Computed values

the gas-phase oxygen transfer MoOF4 + CO → MoF4 + CO2 by ωB97M-V//ωB97X-D3(BJ) (remark: this method missed its lab check on activation energies; spin-contaminated; part of the path wasn't followed, so the barrier may be higher) => ΔH‡(298 K) from separated reactants on the singlet surface 198.2 kJ/mol